Computed values

At the revTPSS level, Ge substituting for Si (site 3 of 7) in MoSi7C8 in P3m1 (4.76% Ge) (remark: doubtful: the cells may differ in a second way, such as a distortion that only some of them made, so their differences needn't come from the stated change) shows a D(E) averaged from about 0.4 eV below to about 0.4 eV above E_F of 0.119 states/eV per atom.

At the r2SCAN level, the (1 0 0) surface plane of Au3In5Sb (gold indium antimonide) in Imm2 (t_film = 9.3 Å) shows a surface formation energy of 0.56 J m⁻².